DFT results

Calculations on a single Ru adatom at a close-packed step of Cu(100) with DFT (PBEsol) (remark: the adatom is metastable, as it's lower once it enters or rearranges the surface) yield an E(step foot) − E(terrace) of -0.651 eV.
Calculations on a single Ru adatom at an A step (with a square microfacet), with Mg in every third site of its edge, of Ru(0001) with r2SCAN+rVV10 (remark: the adatom is metastable, as it's lower once it enters or rearranges the surface; the slab's magnetism may be an artefact; the added element's arrangement is assumed) yield an E(step foot) − E(terrace) of -1.137 eV.